When cubic palladium monosilicide (P2$_{1}$3, cubic) is calculated with DFT (PBE) (remark: without LO-TO splitting), the highest Γ-point phonon frequency is 255 cm⁻¹.
We ran PET-OMat-S (machine-learned potential) on cubic ordered Na$_{0.5}$Li$_{0.5}$Mn$_{2}$S$_{4}$ (F$\bar{4}$3m, cubic) ((110) biaxial strain, ε = -0.5%) and found that its V/N is 18.5 Å^3/atom.
In the lab, unstrained CoFe (phase not stated) shows a band gap of 0 eV (metallic, no gap). We ran DFT (PBEsol) on orthorhombic CoFe (Cmmm, orthorhombic) ((001) biaxial strain, ε = -1%) and found that its calculated bandgap energy is 0.00 eV.
When L11 NiCu (at 4.5 gigapascals) is calculated with DFT (PBE) (remark: without LO-TO splitting), the highest Γ-point phonon frequency is 295 cm⁻¹.